DFT results

HSE06 with spin–orbit coupling run on gurimite (Ba3V2O8), conduction electrons finished: Seebeck coefficient at 300 K (doping 1e+18 per cm³) = -676 μV/K, Seebeck coefficient at 300 K (doping 1e+19 per cm³) = -478 μV/K, Seebeck coefficient at 300 K (doping 1e+20 per cm³) = -283 μV/K, Seebeck coefficient at 300 K (doping 1e+21 per cm³) = -108 μV/K